r2SCAN+rVV10 run on monoclinic AuSbS₂ (C2/c) finished: elastic stiffness constant C11 = 24.0 GPa, elastic stiffness constant C12 = 17.1 GPa, elastic stiffness constant C13 = 17.6 GPa, elastic stiffness constant C22 = 23.5 GPa, elastic stiffness constant C23 = 10.9 GPa, elastic stiffness constant C33 = 32.6 GPa